| compound | case | functional | remark | gallium-71 quadrupolar coupling C_Q [MHz] |
|---|---|---|---|---|
| amorphous Ga-Zn oxide (Ga:Zn = 2:1) | Ga atom (bonded to 4 O; 3.66 Å from the defect) at an O vacancy with two H 3.4 and 5.8 Å away (charge +2; as one H on metal and a hydroxyl; the missing O was bonded to 2 Ga and 1 Zn; the metals nearest to the vacant site are Ga at 1.7 Å, Ga at 2.0 Å, Zn at 2.2 Å, Ga at 3.3 Å and Zn at 3.4 Å) | HSE06 on r²SCAN geometries | such values missed their lab check; a learned potential made the glass; includes a lasting rearrangement of the glass | 21.1 |